DFT results

We ran r2SCAN on Ca5RhPd4 in P4/mmm and found that its lattice parameter a is 3.541 Å, its lattice parameter c is 16.76 Å, its D_calc is 5.763 g/cc, its average nearest-neighbor distance ⟨d_NN⟩ is 3.006 Å and its shortest interatomic distance d_min is 2.976 Å.
We ran r2SCAN+D3(BJ) on Sb2S3 in P21/m and found that its lattice parameter a is 7.887 Å, its unit-cell parameter b is 3.825 Å, its lattice parameter c is 8.345 Å, its D_calc is 4.491 g/cc, its average nearest-neighbor distance ⟨d_NN⟩ is 2.532 Å and its lattice parameter β (conventional cell) is 93.78 degrees. As measured, Sb2S3 (stibnite, Pnma) has a density of 4.63 g/cm³ (calculated from X-ray cell).
We ran HSE06 on an O-for-F substitution (OF) in sodium lithium molybdenum fluoride NaLi2MoF6 in R-3 (1 of 24 replaced) and found that its lattice parameter a is 5.331 Å, its lattice parameter c is 14.82 Å, its ⟨d⟩ from the doped site to its 4 NNs is 2.075 Å and its relative change in volume per atom is -0.392 %.
When Cd5HgTe6 in R3 is calculated with r2SCAN, the lattice parameter a is 8.023 Å and the lattice parameter c is 22.81 Å.
When Zn substituting for Ga (14-fold site) in Ir3PtGa4 in P4/mmm (1 in 16) is calculated with r2SCAN, the lattice parameter a is 2.912 Å, the lattice parameter c is 13.30 Å, the ⟨d⟩ from the doped site to its 14 NNs is 2.798 Å and the relative change in volume per atom is -0.237 %.
We ran r2SCAN on intermetallic Ba2Pt in R-3m and found that its lattice parameter a is 4.591 Å, its lattice parameter c is 22.67 Å, its D_calc is 5.657 g/cc, its average nearest-neighbor distance ⟨d_NN⟩ is 3.134 Å and its shortest interatomic distance d_min is 3.134 Å.
We ran r2SCAN on Zr substituting for Y in rock-salt YN in Fm-3m (1 in 27) and found that its lattice parameter a is 4.880 Å, its ⟨d⟩ from the doped site to its 6 NNs is 2.324 Å and its relative change in volume per atom is -0.954 %.
When CaLaPt4Sn2 in P-6m2 is calculated with r2SCAN, the lattice parameter a is 4.571 Å and the lattice parameter c is 9.393 Å.
When a P-for-O substitution (PO) in magnesium aluminium oxide spinel (1 of 32 replaced) is calculated with r2SCAN, the lattice parameter a is 8.156 Å, the ⟨d⟩ from the doped site to its 4 NNs is 2.328 Å and the relative change in volume per atom is 2.669 %.
When K3H2Cl in P-3m1 is calculated with HSE06, the lattice parameter a is 4.191 Å, the lattice parameter c is 10.31 Å, the D_calc is 1.639 g/cc, the average nearest-neighbor distance ⟨d_NN⟩ is 2.937 Å and the average bond length from Cl to its 6 closest atoms is 3.102 Å.
We ran PBEsol on Sb substituting for Sn (site 2 of 2) in PbSn4Te5 in C2/m (1 in 12) and found that its lattice parameter a is 7.653 Å, its unit-cell parameter b is 4.398 Å, its lattice parameter c is 18.82 Å, its ⟨d⟩ from the doped site to its 6 NNs is 3.099 Å and its relative change in volume per atom is -0.441 %.
We ran r2SCAN on Te substituting for S in BeCd3S4 in P-43m (1 in 16) and found that its lattice parameter a is 5.659 Å, its d_avg (doped site to nearest atom) is 2.476 Å and its relative change in volume per atom is 2.357 %.